Crystal & Case & Method & Remark & Initial-state contribution to the Zn 1s binding energy shift from the average over Zn atoms in the defect-free film [eV] & Initial-state contribution to the Zn 1s binding energy shift, referenced to the same atom with no defect present [eV] \\
\hline
amorphous Ga-Zn mixed oxide with a molar Ga-to-Zn ratio of 1:5 & Zn atom (bonded to 4 O; 2.95 Å from the defect) at interstitial H (charge -1; as H on metal; nearest metals Zn at 1.7 Å, Zn at 1.8 Å, Zn at 2.9 Å, Zn at 3.0 Å and Ga at 3.1 Å) & r²SCAN & not checked against measurements; a learned potential made the glass; usually not the lowest form at this charge; without the cell's charged background, about 0.2 eV higher per unit of positive charge; with the core hole its sign may differ & -0.16 & 0.25 \\